Calculated properties

1T-zirconium diselenide (P-3m1), valence-band holes / HSE06 + spin-orbit coupling / Seebeck coefficient at 600 K and a carrier concentration of 1e+18 cm⁻³: 573 μV/K / Seebeck coefficient at 600 K and a carrier concentration of 1e+19 cm⁻³: 379 μV/K / Seebeck coefficient at 600 K and a carrier concentration of 1e+20 cm⁻³: 194 μV/K / Seebeck coefficient at 600 K and a carrier concentration of 1e+21 cm⁻³: 60 μV/K
Sr2MnTaO6 (P2_1/c), 300 K / r²SCAN+U / a-axis phonon thermal conductivity κph: 3.4 W/m-K / lattice contribution to the b-axis thermal conductivity: 3.7 W/m-K / κph ∥ c: 3.2 W/m-K
C15 NbCr2 (Fd-3m) / r²SCAN / vibrational Helmholtz free energy at 50 K: 40 meV per atom / vibrational Helmholtz free energy at 100 K: 38 meV per atom / vibrational Helmholtz free energy at 200 K: 25 meV per atom / vibrational Helmholtz free energy at 298 K: 1 meV per atom / vibrational Helmholtz free energy at 600 K: -111 meV per atom / vibrational Helmholtz free energy at 1000 K: -319 meV per atom
plutonium trichloride (P6_3/m) / r²SCAN and HSE06 / electronic dielectric constant: 3.75 / refractive index: 1.94 / optical birefringence: 0.097 / below-gap reflectance: 0.102 / electronic polarizability: 11.6 Å³ per formula unit